r²SCAN run on Sn3S2Se4 (space group C2/m), sheet, 1 layer finished: hole mass (harmonic mean over directions) = 0.405 m_e